Ni(acac)2* + O* → Ni(CH3C(O)CHC(CH2)O)(acac)* + OH* on Ni(111), acac: acetylacetonate / RPBE//rev-vdW-DF2 (remark: the barrier may be too low, as DFT didn't follow the whole path) / activation barrier with respect to the separately adsorbed reactants: 0.69 eV
Pd3Bi (Pmma), crystal structure from r²SCAN, lattice constants ordered c < b < a / DFT-HSE06 / a-axis ρ₀λ figure of merit in the constant-mean-free-path approximation: 19.4 ×10⁻¹⁶ Ω m² / ρ₀λ product along b (constant mean free path approximation): 26.1 ×10⁻¹⁶ Ω m² / c-axis ρ₀λ figure of merit in the constant-mean-free-path approximation: 14.4 ×10⁻¹⁶ Ω m² / resistivity × mean free path (constant MFP, based on direction-averaged conductivity): 18.8 ×10⁻¹⁶ Ω m²